DFT results

1. hexagonal TaNiP (#187): HSE06 density of electronic states g(E) within roughly 0.2 eV on either side of the Fermi level 0.144 states/eV per atom
2. ScZrN (P-6m2), +0.75% biaxial strain in the (11-20) plane: HSE06 density of electronic states g(E) within roughly 0.2 eV on either side of the Fermi level 0.224 states/eV per atom, energy difference ΔE with respect to the unstrained lattice 1.549 meV per atom, average in-plane normal stress (+ tensile, − compressive) 2.079 GPa
3. tetragonal ZnPtPd$_2$ (#123): HSE06 density of electronic states g(E) within roughly 0.2 eV on either side of the Fermi level 0.631 states/eV per atom
4. Ta2VRh (P4/mmm): HSE06 density of electronic states g(E) within roughly 0.2 eV on either side of the Fermi level 0.641 states/eV per atom, Fermi velocity averaged over the Fermi surface 3.943 10⁵ m/s
5. tetragonal Mo$_2$IrSi$_3$ (#123), (110)-plane biaxial strain: +3%, cell clamped out of plane: HSE06 density of electronic states g(E) within roughly 0.2 eV on either side of the Fermi level 0.551 states/eV per atom, energy difference ΔE with respect to the unstrained lattice 36.94 meV per atom, average in-plane normal stress (+ tensile, − compressive) 13.72 GPa
6. NbSiP (P4/nmm): TPSS density of electronic states g(E) within roughly 0.2 eV on either side of the Fermi level 0.221 states/eV per atom
7. trigonal Sc$_2$Cu$_3$Zn (#164): HISS+SOC density of electronic states g(E) within roughly 0.2 eV on either side of the Fermi level 0.507 states/eV per atom
8. CdSn3O4 (Amm2), -1% biaxial strain in the (001) plane: r2SCAN+rVV10 density of electronic states g(E) within roughly 0.2 eV on either side of the Fermi level 0.051 states/eV per atom
9. tetragonal Ca$_2$Ag$_3$La (#123): SCAN+rVV10 density of electronic states g(E) within roughly 0.2 eV on either side of the Fermi level 0.765 states/eV per atom
10. trigonal TiWVC$_3$ (#156), (10$\bar{1}$0) biaxial strain, ε = -0.5%: r2SCAN density of electronic states g(E) within roughly 0.2 eV on either side of the Fermi level 0.458 states/eV per atom, energy difference ΔE with respect to the unstrained lattice 1.047 meV per atom, average in-plane normal stress (+ tensile, − compressive) -3.415 GPa
11. tetragonal Ba$_2$Al$_4$Si$_3$As (#115): AM05 density of electronic states g(E) within roughly 0.2 eV on either side of the Fermi level 0.324 states/eV per atom
12. orthorhombic CaAgZn$_2$Al (#44): HISS density of electronic states g(E) within roughly 0.2 eV on either side of the Fermi level 0.409 states/eV per atom